DFT results

tetragonal Sc₁₆Ge₁₁Te [P4̄, #81], compare: mixture by LDA against the same mixture relaxed again => LDA energy relative to the mixture of competing phases 19 meV per atom
monoclinic KNaCaLu₄O₈ [P2₁/m, #11], compare: mixture by LDA against the same mixture relaxed again => LDA energy relative to the mixture of competing phases 51 meV per atom
hexagonal Be₃ScN₃ [P6₃/mmc, #194], compare: mixture by LDA against the same mixture relaxed again => LDA energy relative to the mixture of competing phases 77 meV per atom
rhombohedral Ti₆Pt₇Ge₃As₄ [R3, #146], compare: mixture by LDA against the same mixture relaxed again => LDA energy relative to the mixture of competing phases 87 meV per atom
Ca4Hf3Ta2N10 [C2/m], compare: mixture by LDA against the same mixture relaxed again => LDA energy relative to the mixture of competing phases 36 meV per atom
CaHf7S12 [C2/m], compare: mixture by LDA against the same mixture relaxed again => LDA energy relative to the mixture of competing phases 18 meV per atom
tetragonal Pb₂MnO₄ [P4₂/mbc, #135], compare: mixture by LDA against the same mixture relaxed again => LDA energy relative to the mixture of competing phases 32 meV per atom
tetragonal RbBa₄O₄ [I4/m, #87], compare: mixture by LDA against the same mixture relaxed again => LDA energy relative to the mixture of competing phases 103 meV per atom
rhombohedral Ti₂GaSnC [R3m, #160], compare: mixture by LDA against the same mixture relaxed again => LDA energy relative to the mixture of competing phases 21 meV per atom
orthorhombic Mo₃Ge₂Si₄ [Fmmm, #69], compare: mixture by LDA against the same mixture relaxed again => LDA energy relative to the mixture of competing phases 17 meV per atom
orthorhombic Sc₂NiGe₆ [Cmmm, #65], compare: mixture by LDA against the same mixture relaxed again => LDA energy relative to the mixture of competing phases -22 meV per atom
cubic FeCoSb [F4̄3m, #216], compare: mixture by LDA against the same mixture relaxed again => LDA energy relative to the mixture of competing phases 100 meV per atom
full-Heusler Co₂HfSi, compare: mixture by LDA against the same mixture relaxed again => LDA energy relative to the mixture of competing phases 178 meV per atom
Ta8CuAu3 [Pmmm], compare: mixture by LDA against the same mixture relaxed again => LDA energy relative to the mixture of competing phases 24 meV per atom
hexagonal BaLaMg₄Cu₁₈ [P6̄m2, #187], compare: mixture by LDA against the same mixture relaxed again => LDA energy relative to the mixture of competing phases 14 meV per atom
BaTi4O3N3 [I4/mmm], compare: mixture by LDA against the same mixture relaxed again => LDA energy relative to the mixture of competing phases 72 meV per atom